First-principles data

Formula	Space group	Method	Result
Lu$_{5}$Cu$_{3}$O$_{12}$	I2$_{1}$3	r2SCAN+U	formation energy per atom -2.54 eV/atom
Ge$_{2}$SiS$_{6}$	P4$_{2}$/m	r2SCAN+rVV10	mass per unit volume 2.91 g cm⁻³; decomposition energy (negative if stable) 26 meV/atom; cohesive energy 3.98 eV/atom